* monoclinic HfO2 in P21/c, interstitial Ir, net spin 1 μB at charge 0 and 0 μB at charge -1, in a metastable form at charge 0: HSE06 (remark: one charge is never the lowest (negative U)) generalized coordinate change ΔQ, charge states 0/-1 2.83 amu^½ Å, largest atomic displacement between the 0 and -1 charge states 0.16 angstrom